First-principles data

Q: What does DFT-r2SCAN give for a complex of one oxygen vacancy and 2 additional fluorine atoms near the boundary between an amorphous Al₂O₃ film and bixbyite-phase In₂O₃(001) (0.1 Å into the amorphous Al2O3 from interface 1) (remark: one site in one model; shallow levels aren't counted)?
A: The energetically favored defect charge across the full bandgap of bixbyite In₂O₃ is 0.00 e.